Simulation summary

According to r2SCAN, ScZr6Rh2 [C2/m] has a shear elastic modulus of 45.7 GPa, a Young's modulus E of 119 GPa, a Poisson's ratio of 0.30, a mass density of 7.15 g cm⁻³, an incompressibility K of 99.8 GPa and a universal elastic anisotropy (A_U) of 0.21.